r2SCAN+rVV10 with HSE06 band edges predicts that a ZnSnSb₂(100)/InSb(100) junction, coincidence cell 2 (remark: not checked against measurements) has a valence band offset of ZnSnSb₂ with respect to InSb of 0.09 eV and a conduction band offset of ZnSnSb₂ with respect to InSb of 0.37 eV.

r2SCAN+rVV10 with HSE06 band edges predicts that a monoclinic Ga₂O₃(100)/ZnF₂(101) junction has a valence band offset of Ga₂O₃ with respect to ZnF₂ of 1.55 eV and a conduction band offset of Ga₂O₃ with respect to ZnF₂ of -0.43 eV.